Simulation summary

At the r2SCAN with semicore states level, an In atom (bonded to 4 O at 2.04 to 2.10 Å) in a-InGaZnO₄ at a low density of 5.24 g/cm³ (quenched, defect-free, sample ID 8) (remark: such values missed their lab check, which had only other elements; a learned potential made the glass) shows a C_Q (e²qQ/h) of ¹¹⁵In of -225 MHz.

According to ωB97M-V//ωB97X-D3(BJ), the dissociation of Rh(O₂CH)₂⁺ into Rh(O₂CH)⁺ and O₂CH in the gas phase (remark: not checked against measurements; a ground state's spin is unsure) has a dissociation energy (T = 0 K) of 2.99 eV.

According to DFT (LDA), wurtzite Al₀.₇₅Sc₀.₂₅N with Mg on 6.25% of the cation sites and compensating vacancies on 2.08% of the N sites (fully relaxed, single Al₃₃Sc₁₂Mg₃N₄₇ SQS, single domain) (remark: the same calculation in r2SCAN+rVV10 missed its lab check) has a piezoelectric coefficient d33 of 24.4 pm/V, a piezoelectric coefficient d31 of -8.6 pm/V, a piezoelectric coefficient d15 of -3.0 pm/V and a d33,f (clamped film, along c) of 13.45 pm/V.

According to r2SCAN+rVV10, Si-substituted wurtzite GaN (cation-site fraction 6.25%) with compensating cation vacancies (cation-site fraction 2.08%) (fully relaxed, single Ga₄₄Si₃N₄₈ SQS, single domain) (remark: this method missed its lab check) has a piezoelectric coefficient d33 of 2.7 pm/V, a piezoelectric coefficient d31 of -1.4 pm/V, a piezoelectric coefficient d15 of -3.3 pm/V and a d33,f (clamped film, along c) of 2.06 pm/V.

At the r2SCAN+rVV10 level, an unsupported 8-cation-layer Hf₀.₅Zr₀.₅O₂ (1̄01) slab cleaved from the monoclinic P21/c phase (alternating Hf/Zr layers, 2 substitution(s) of 2 F for one O per 35 Å² cell on each side) (remark: not checked against measurements) shows a mean cation–anion bond length in cation layer 1 (numbered from the surface, average of the two faces) of 2.052 Å, a mean cation–anion bond length in cation layer 2 (numbered from the surface, average of the two faces) of 2.124 Å, a mean cation–anion bond length in cation layer 3 (numbered from the surface, average of the two faces) of 2.131 Å and a mean cation–anion bond length in cation layer 4 (numbered from the surface, average of the two faces) of 2.133 Å.

At the r2SCAN with semicore states level, the 24 Zn atoms in amorphous phase of In-Ga-Zn-O with 1:3:2 cation stoichiometry (quenched, defect-free, sample ID 4) (remark: such values missed their lab check; a learned potential made the glass) shows a mean absolute C_Q(⁶⁷Zn) (all sites) of 20.5 MHz, an average magnitude of C_Q(⁶⁷Zn) for the 20 Zn atoms bonded to 4 O of 20.7 MHz and an average magnitude of C_Q(⁶⁷Zn) for the 4 Zn atoms bonded to 5 O of 19.1 MHz.

According to transition-state theory on optB88-vdW//r2SCAN+rVV10 (no better than guessing on published processes), the initial uptake of Mo(CO)6 after the inhibitor hexafluoroacetylacetone (enol) (100 Pa; a full layer wherever it stays) on bare Mo(110) vs. a-SiO₂ (4.1 OH/nm²) (p_precursor = 10 Pa) (remark: r2SCAN+rVV10 missed its lab check on sticking probabilities; first steps on ideal surfaces, not a film's selectivity; one patch of a glass that a learned potential made; the slab has a lower form; this approach missed its lab check on selectivity; uptake on Mo(110) is rough) has a log10 of the Mo(110)/SiO₂ uptake rate ratio at 150 °C of -32.6, a log10 of the Mo(110)/SiO₂ uptake rate ratio at 250 °C of -26.7 and a log10 of the Mo(110)/SiO₂ uptake rate ratio at 350 °C of -22.7.

According to transition-state theory with Eckart tunneling on CCSD(T)//ωB97X-D3(BJ), the gas-phase reaction HF + cyclo[CH2SiH2CH2SiH2] → CH3SiH2CH2SiH2F (second reactant: a molecular model of a carbosilane ring of two Si; surface modeled: a low-k organosilicate) (remark: not checked against measurements) has a log10 k_HPL at 100 °C (k in cm³/molecule/s) of -28.3, a log10 k_HPL at 200 °C (k in cm³/molecule/s) of -25.0, a log10 k_HPL at 300 °C (k in cm³/molecule/s) of -22.8 and a log10 k_HPL at 400 °C (k in cm³/molecule/s) of -21.3.

According to HSE06 ΔSCF, an N atom (bonded to 3 Si at 1.81 to 1.83 Å; 4.4 Å from the defect's centre; 2.0 Å into the amorphous Si3N4 from the interface at the N face (000-1) of GaN) at an N vacancy (charge +1; 5.5 Å into the amorphous Si3N4 from the interface at the Ga face (0001) of GaN) in a stack of Si3N4 on the polar faces of GaN (remark: atoms' shifts narrowly missed their lab check; one small model of the interface; includes this model's interface dipole) has a N 1s CLS vs. the mean BE in the defect-free GaN interior of 1.06 eV.

At the ωB97M-V/SMD//B3LYP-D4 level, the reaction in which aqueous acid, as H₃O⁺, hydrolyzes the Zr–N bond of a Zr(OH)₃-NHZr(OH)₃ cluster mimicking an oxidized zirconium nitride surface (3 additional explicit water molecules, 1 M etchant, hydrolysis) (remark: this method missed its lab check; no saddle was found, so a constrained structure stands in for it; includes the metal's uptake of water; the metal may hold too few waters; forms with a further bridge, which can be much lower, were left out) shows a ZPE-uncorrected electronic energy of the Zr–N scission saddle point relative to the separated-reactant limit of -176.0 kJ mol⁻¹.

According to ωB97M-V//ωB97X-D3(BJ), the gas-phase dissociation RhH(CO)2⁻ → Rh(CO)2⁻ + H (remark: not checked against measurements; unsure, as CCSD(T) disagrees) has a dissociation energy (T = 0 K) of 2.19 eV.

According to transition-state theory on optB88-vdW//r2SCAN+rVV10, SnCl4 adsorbed on Si(100)-(2×1) with Cl-Si-Si-Cl surface dimers (one Cl per dimer atom) (10 Pa gas pressure, 1.18 nm² cell) (remark: not checked against measurements) has a base-10 logarithm of the equilibrium fractional coverage of the intact adsorbate at 250 °C, without reactions of -8.7.

At the transition-state theory on r2SCAN+rVV10 level, the reaction InCp → In* + C5H5* (InCp = (cyclopentadienyl)indium) on bare Mo(110) surface (10 Pa gas pressure, 1.12 nm² cell) (remark: this method missed its lab check on sticking probabilities; a higher saddle may lie on the way; the adsorbed molecule has a nearly broken bond) shows an Arrhenius activation energy of the reaction from the adsorbed state at 250 °C of 0.14 eV, a lg(A/s⁻¹) for the forward reaction of the adsorbed reactant, T = 250 °C of 12.8 and a log10 of the forward rate constant from the adsorbed state (s⁻¹) at 250 °C of 11.4.

At the HISS level, Rh on Zr's site in monoclinic ZrO2 in P21/c (net spin 2 μB at charge +1 and 1 μB at charge 0) (remark: this method missed its lab check) shows a (+/0) charge transition level above the VBM of 1.22 eV and a (+/0) charge transition level below the CBM of 4.92 eV.

According to PBE0-D3(BJ) on r2SCAN+rVV10 geometries, one Ne atom in organosilicate glass (SiCOH) with two methyl groups to three Si (modelled as Si27C18O45H54) (remark: not checked against measurements; the glass is a bond-switching model; in some cells a lower path may be missing, or the top is approximate, as no saddle converged) has a gas permeation barrier, taken as the maximum insertion energy along the easiest path through the glass with respect to the free gas (median of 5 supercells) of 0.07 eV and an activation energy for diffusion, from the most stable site to the top of the easiest path through the glass (median of 5 cells) of 0.16 eV.

According to PBEsol on rescaled r2SCAN geometries, a freestanding nanowire (growth direction [111], diameter 0.99 nm) of copper (Cu) in Fm3̄m (42 atoms per unit cell) (remark: not checked against measurements) has a formation energy per atom relative to the parent bulk crystal at 0 K of 0.579 eV atom⁻¹ and a (E − E_bulk)/A at 0 K (A the nominal surface area) of 2.03 J m⁻².

According to RPBE//rev-vdW-DF2, the reaction Me-amd* → CH3NC(CH3)NCH2* + H* on Ru(10-15) (Me-amd: N,N'-dimethylacetamidinate) (remark: not checked against measurements) has a ΔEr (each adsorbed species calculated separately) of -0.09 eV.

According to DFT-HSE06, Sn on Zn's site in wurtzite ZnO in P63mc (in its lowest form at each charge) (remark: unreliable, as a carrier is only weakly bound; not checked against measurements) has a gradient of formation energy against tensile biaxial strain, (001) plane, charge +1, p-type limit (EF at VBM) of -145 meV/% and a linear coefficient of E_f(ε) for uniaxial stress in the [100] direction, ε > 0 in tension, charge state +1, εF at the VBM of -41 meV/%.

At the ωB97M-V//r2SCAN+rVV10 with a CCSD(T) cluster correction level, the reaction SiCl3* + H* → SiCl2* + HCl(g) (elimination from an adsorbed fragment; the group's Cl leaves with the other site's H, and its Si atom bonds to that site) at the two atoms of one dimer (Ge-SiCl3 and Ge-H) on otherwise H-covered Si(001) with a (2×1) reconstruction (surface cell area 2.36 nm²) (remark: not checked against measurements) shows a forward reaction barrier, Ea,fwd of 3.17 eV and a reverse reaction barrier relative to the adsorbed product state of 1.20 eV.

At the r2SCAN ΔSCF on r2SCAN+rVV10 geometries level, a C atom (in C7H10Pt; bonded to 3 C and Pt) of reacted Pt(MeCp)Me3 (split into C7H10Pt (on Co) and 2 × CH3 (on Co)) on pristine Co(0001) (surface concentration Γ = 1.19 nm⁻²) (remark: not checked against measurements; other products may be lower) shows a core-level C 1s binding-energy shift (relative to C bonded to 3 C and Pt in gaseous Pt(MeCp)Me3, after adding the adsorbate-free surface's work function) of -1.30 eV, an initial-state part of the C 1s shift (relative to C bonded to 3 C and Pt in gaseous Pt(MeCp)Me3, after adding the adsorbate-free surface's work function) of 1.03 eV and a final-state (screening) part of the C 1s shift (relative to C bonded to 3 C and Pt in gaseous Pt(MeCp)Me3, after adding the adsorbate-free surface's work function) of -2.33 eV.

At the HSE06 on r2SCAN geometries level, a Ga atom (neighbours O at 1.83, 1.88 and 1.95 Å; H at 1.57 and 1.98 Å; nearest metal Zn at 3.02 Å; 1.57 Å from the defect) at an O vacancy holding two H (charge 0; as two H on metals; the missing O was bonded to 3 Ga; nearest metals Ga at 1.8 Å, Ga at 2.0 Å, Ga at 2.4 Å, Ga at 2.8 Å and Zn at 3.2 Å) in amorphous In-Ga-Zn oxide (In:Ga:Zn = 1:4:1) (remark: such values missed their lab check; a learned potential made the glass) shows a gallium-71 quadrupolar coupling C_Q of -20.1 MHz and an EFG asymmetry parameter η of 0.80.

According to detailed balance with unit sticking on optB88-vdW//rev-vdW-DF2, TaCl₃ adsorbed on the Al-terminated Al₃Ta(110) surface (remark: the same calculation in rev-vdW-DF2 missed its lab check on binding energies) has a log10 of the desorption rate constant in s⁻¹ at 200 °C of -24.0, a log10 of the desorption rate constant in s⁻¹ at 300 °C of -16.9 and a log10 of the desorption rate constant in s⁻¹ at 400 °C of -12.0.

According to DFT-r2SCAN, Ga-site B next to N-site P in wurtzite gallium nitride in P6₃mc (charge state 0) (remark: such values missed their lab check) has an initial-state N 1s core-level shift (CLS) in binding energy vs. pristine bulk, mean over 3 atoms 2.1 Å from the defect centre of 0.26 eV and a N 1s initial-state CLS (binding-energy scale, perfect-crystal reference) of one atom at a distance of 3.2 Å from the defect centre of -0.15 eV.

At the r2SCAN+rVV10 level, lutetium and niobium co-doped tetragonal-phase Hf₀.₅Zr₀.₅O₂ (P42/nmc), at 12.5% and 12.5% of cation sites, respectively (fully relaxed Hf₁₂Zr₁₂Lu₄Nb₄O₆₄ supercell, one special quasi-random structure) shows an average volume per cation of 33.51 Å^3.

At the r2SCAN+rVV10 level, a 5-layer stack of MoS2 in AbA BaB CbC BcB CbC stacking (sites lettered from the bottom, anions in capitals) (remark: not checked against measurements) shows a mean electrostatic potential at the atomic positions in layer 2 referenced to that in layer 1 (bottom layer counted first) of 8.7 mV, a Δne transferred upwards from layer 1 to layer 2 of -0.05 ×10¹² cm⁻², a mean electrostatic potential at the atomic positions in layer 3 referenced to that in layer 2 (bottom layer counted first) of 56.2 mV, a Δne transferred upwards from layer 2 to layer 3 of -1.78 ×10¹² cm⁻², a mean electrostatic potential at the atomic positions in layer 4 referenced to that in layer 3 (bottom layer counted first) of -0.5 mV and a Δne transferred upwards from layer 3 to layer 4 of 0.03 ×10¹² cm⁻².

According to r2SCAN+rVV10, yttrium and niobium co-doped tetragonal-phase ZrO₂ (P42/nmc), at 6.25% and 6.25% of cation sites, respectively (epitaxially strained to the (001) plane of the polar phase at 0% biaxial strain, in its own lowest-energy orientation, single Zr₂₈Y₂Nb₂O₆₄ SQS) has a CN_eff(O) of 3.1 and an average bond length of O of 2.136 Å.

At the r2SCAN-D4//ωB97X-D3(BJ) level, the product complex of the gas-phase silylation Sc(MeCp)3 + SiH4 → Sc(MeCp)2(SiH3) + MeCpH (singlet; MeCpH: 1-methylcyclopentadiene) (remark: not checked against measurements) shows an enthalpy relative to the separated reactants at 298 K of 48.4 kJ mol⁻¹.

According to DFT-r2SCAN, zinc volume diffusion in crystalline fcc aluminum (remark: this method missed its lab check) has a diffusion activation energy Q, including any defect formation of 1.41 eV.

At the DFT-r2SCAN level, the substitutional Ti-Ti pair on Al sites in copper dialuminide (CuAl₂) in I4/mcm (theta phase, 96-site supercell, separated by 3.37 Å (3.19 Å in the perfect lattice), with 4 neighboring host atoms in common) shows a change in relaxation volume upon pair formation of 0.2 Å^3, a max. displacement of a matrix atom of 0.25 Å, a lower of the 2 different partial charges on titanium from Bader analysis of 1.11 e, a Bader charge on Ti (higher of 2 distinct values) of 1.14 e, a shortest Ti-Cu interatomic distance, lower of 2 distinct values of 2.64 Å and a nearest-neighbor Ti–Cu distance (larger of 2 distinct values) of 2.66 Å.

According to r2SCAN on r2SCAN+rVV10 geometries, the reaction B-O + HCl → B-Cl + H-O of one molecule with one B-O bond in borophosphosilicate glass with three B and two P to 14 Si (modelled as Si28B6P4O75) (at one 1.36 Å bond picked as typical, with the attacked B bonded to 3 O, and the leaving O to 1 B and 1 Si at an angle of 137° to the bond) (remark: the same calculation in r2SCAN+rVV10 missed its lab check on reaction energies; the glass is a bond-switching model; the attacked bond doesn't fully break) has an energy of reaction from the separated gas molecule and glass, negative when energetically favored of 0.61 eV.

At the PBE0-D3(BJ)//ωB97X-D3(BJ) level, the gas-phase ion-pair formation e⁻ + SiH(NHtBu)2 → SiH(NHtBu)⁻ + NHtBu⁺ (rearranged) + e⁻ (remark: not checked against measurements) shows a thermochemical threshold at 0 K of 7.36 eV.

At the r2SCAN+rVV10//rev-vdW-DF2 level, the reaction (Cp)* → CHCHCHCHCH* on Si-terminated TaSi2(10-12) (remark: the same calculation in rev-vdW-DF2 missed its lab check) shows a forward barrier Ea,fwd, referenced to the adsorbed reactant of 1.10 eV.